- an O vacancy with added F near the interface of amorphous ZrO2 on amorphous Al2O3, 0.9 Å into the amorphous Al2O3 from interface 1: r2SCAN (remark: one site in one model; shallow levels aren't counted) stable charge with the Fermi level at the VBM of amorphous ZrO2 1 e, stable charge with the Fermi level at the CBM of amorphous ZrO2 0.00 e